| Crystal | Symmetry | System | Theory | Electron affinity χ [eV] |
|---|---|---|---|---|
| SrPo | Fm-3m | (001) surface, 10.1 Å film | rev-vdW-DF2 | 2.85 |
| Cd6SSe4Te(100) surface | C2 | slab thickness = 19.4 Å | SCAN+rVV10 | 4.59 |
| Ag2InGaTe4(100) surface | I-42m | slab thickness = 12.5 Å | r2SCAN+D3(BJ)-ATM | 4.02 |
| MgY2F8(110) surface | C2/m | slab thickness = 11.0 Å | DFT (PBEsol) | 1.29 |
| ordered Mg0.2Zn0.8Se(100) surface | I-4 | slab thickness = 13.5 Å | r2SCAN meta-GGA | 4.33 |
| LiMgCl2Br | P21/m | (010) surface, 11.3 Å film | HSE06 hybrid DFT | 1.99 |
| ordered Cd0.5Hg0.5Te | - | (001)-oriented film, film thickness ~12 Å, plane indexed on the ordered lattice, Se replacing the outermost Te atoms | TASK | 3.63 |
| Sc2CS | P63/mmc | (11-20) surface, 5.1 Å film | r2SCAN meta-GGA | 3.42 |
| PtSe | P42/m | (101) surface, 9.6 Å film | HSE06 hybrid DFT | 4.86 |
| chalcopyrite Ga0.5Al0.5As(110) surface | - | slab thickness = 6.0 Å | DFT (PBEsol) | 5.00 |
| AuO(001) surface | C2/c | slab thickness = 5.1 Å | DFT-LDA | 6.32 |
| SrAu2SnS4(100) surface | I222 | slab thickness = 9.7 Å | PBEsol+D3(BJ) | 3.83 |
| Cs2Cd2OSe2(010) surface | C2/m | slab thickness = 4.3 Å | r2SCAN meta-GGA | 1.17 |
| HfSn3S4Se4 | Cm | freestanding sheet, 2 layers thick | r2SCAN+D3(BJ) | 5.76 |
| Sn2Ge3C(11-20) surface | P3m1 | slab thickness = 7.9 Å | optB88-vdW | 4.30 |
| Ba4SbBiO(100) surface | I4mm | slab thickness = 5.2 Å | r2SCAN+D4 | 1.34 |